Computed values

Task: estimate the SCAN result for TaTiRh4Al6 (space group I4/mmm).
Answer: density of states N(E) averaged over approximately EF ± 0.4 eV 0.320 states/eV per atom

Experimentally, Li3Sb (hexagonal, P63/mmc) has a band gap of 1.0 eV (n-type photocathode).
Task: estimate the sX-LDA result for Li3Sb (space group Pm-3n).
Answer: calculated electronic band gap 0.6 eV

Q: What does PET-MAD-S 1.6 (machine-learned potential) give for PbWF6 (space group P312)?
A: The mean atomic volume is 17 Å3/atom.

Q: What does r²SCAN give for WRu3 (space group P6_3/mmc)?
A: The density of states N(E) averaged over approximately EF ± 0.2 eV is 0.980 states/eV per atom.

Q: What does AM05 give for YGaAs2 (space group P-4m2) (remark: without LO-TO splitting)?
A: The highest optical phonon frequency at Γ is 225 cm-1.

Task: estimate the SevenNet-l3i5 (machine-learned potential) result for Cs2ZnF5 (space group P4/mmm).
Answer: ΔEf -2.3 eV per atom

Q: What does HSE give for Mo2IrNi (space group Pmm2) (remark: without LO-TO splitting)?
A: The highest optical phonon frequency at Γ is 233 cm-1.

Q: What does r²SCAN give for Mn2GaSi (space group P4/mmm) (using the Mn2AlSi cell parameters)?
A: The density of states N(E) averaged over approximately EF ± 0.2 eV is 0.680 states/eV per atom, the ⟨vF⟩ is 3.719 10⁵ m/s and the spin polarization near the Fermi level is -23.99 %.

Q: What does GGA-PBEsol give for MgZr2Rh (space group P4mm) (external pressure of 6 GPa) (remark: without LO-TO splitting)?
A: The highest optical phonon frequency at Γ is 311 cm-1.

Q: What does GGA-PBEsol give for Ti2Ag (space group I4/mmm) (-1% uniaxial deformation along [100])?
A: The mean atomic volume is 17 Å3/atom.

Q: What does GGA-PBEsol give for Be2STe (space group I-42d)?
A: The mean atomic volume is 18 Å3/atom.

Experimentally, BaO (NaCl type, Fm-3m) has a smallest direct gap of 3.98 eV (single crystal, 2 K, direct gap at X point).
Task: estimate the r2SCANh result for BaO (space group F-43m).
Answer: calculated min. direct gap 4.609 eV